Formula & Case & Theory & Remark & Result \\
\hline
SiO2(101)-supported Rh_2 (α-cristobalite phase, 2.4 –OSiMe3 and 2.4 –OH per nm² of surface) & non-reacted adsorption configuration & rev-vdW-DF2 & the same calculation in r2SCAN+rVV10 missed its lab check; may include a change of the surface itself; an atom lies within the surface; rests on an intact structure that is metastable against reacting with the surface; the flat form isn't level & energy of the heaped or upright form less the flat-lying form 0.78 eV \\
a-InGaZnO4 at a low density of 5.53 g/cm³ & In atom (bonded to 5 O at 2.06 to 2.29 Å), pristine, quenched model 6 & LAK on r2SCAN geometries & such values missed their lab check, which had only other elements; a learned potential made the glass & C_Q (e²qQ/h) of ¹¹⁵In 216 MHz \\
amorphous In2O3 & O atom (neighbours In at 2.13 Å (which has 6 O), In at 2.15 Å (5 O), In at 2.18 Å (6 O), In at 2.43 Å (5 O); 3.04 Å from the defect) at an O vacancy (charge +2; the missing O was bonded to 3 In; nearest metals In at 2.1 Å, In at 2.5 Å, In at 3.3 Å, In at 3.4 Å and In at 3.5 Å), broadening of 1 eV, energy axis shifted so the ZnO peak matches experiment & r2SCAN with a full core hole & not checked against measurements; a learned potential made the glass; includes a lasting rearrangement of the glass & X-ray absorption cross-section σ at O K-edge peak 1 of 3 0.97 Mb; X-ray absorption cross-section σ at the 2nd of 3 O K-edge peaks 0.88 Mb; σ_peak (O K-edge XAS, peak 3 of 3) 0.35 Mb \\
Si(100)-(2×1), with one Cl on each dimer atom & AsH3 adsorbed, 1.18 nm² cell & r2SCAN+rVV10 & - & d_min(As_molecule–Cl_surface) 3.82 angstrom \\
hydroxylated HfO2 (monoclinic) (-111), 2.3 terminal + 2.3 bridging OH/nm^2 & reaction O-H* + Hf(NEt2)4 → O-Hf(NEt2)3* + HNEt2 (first ligand exchange), 1.31 nm² slab cell & RPBE//r2SCAN+rVV10 & not checked against measurements & adsorption energy of the reactant before it reacts (negative values mean binding) 1.28 eV; overall reaction energy, from separated reactants to separated products -0.01 eV; ΔE_rxn from the separated reactants to the separated products, at the most favourable site found 0.10 eV; E_rxn with the gaseous product still adsorbed, relative to the separated reactants 0.90 eV \\
two-atom system of uncharged N and Cs in free space & putative electronic ground state & scalar-relativistic r2SCAN & - & HOMO energy at 0.2 Å -2.34 eV; HOMO energy at 0.25 Å -1.99 eV; HOMO energy at 0.3 Å -3.20 eV; HOMO energy at 0.35 Å -3.58 eV; HOMO energy at 0.4 Å -3.74 eV; HOMO energy at 0.45 Å -3.59 eV \\
CHOH on EtCp-precovered Ru(0001) (1.3 EtCp/nm²) & simulation cell of 1.59 nm² in the surface plane & r2SCAN+rVV10//rev-vdW-DF2 & the same calculation in rev-vdW-DF2 missed its lab check on clean surfaces; an adsorbed state may be short-lived & E_form (ref. CH4(g), H2O(g), H2(g)) 1.34 eV \\
BBB adsorbed on Mo(110) & - & RPBE//rev-vdW-DF2 & the same calculation in rev-vdW-DF2 missed its lab check & ΔE_f [BH3(g)/H2(g) reference] -3.25 eV \\
the aqueous cleavage of the Si-O bond of Si(OSiH3)2(NH2)-OSiH3 (a cluster model of silicon oxynitride) by HF & 3 further explicit waters, etchant at 1 mol/L, associative path & r2SCAN-D4/SMD//B3LYP-D4 & this method missed its lab check; the change with temperature is unreliable; probably overstates the barrier, as another protonated group would leave first & log10 of the reaction rate per bond in 1/s from the Eyring equation at 80 °C with 1 M etchant 7.7 \\